Computed values

A surface Hf atom (bonded to 4 O and 2 F, and to C of the adsorbate; 1.0 Å below the adsorbate-free surface's top heavy atom) beside intact adsorbed Ru(EtCp)2 on F-terminated monoclinic HfO2(001) (7.6 bridging F/nm²) (adsorption density 0.95 nm⁻²) was studied in PBEsol ΔSCF on r2SCAN+rVV10 geometries (remark: its lab check passed, but had no case like this; one of several forms of this termination; the surface is metastable, as it has a lower form; less sure, as electrons probably drifted into a level that the hole pulls down; less sure for a transition metal in a compound), where its core-level Hf 4f7/2 binding-energy shift (relative to the substrate's own line) equals 0.02 eV.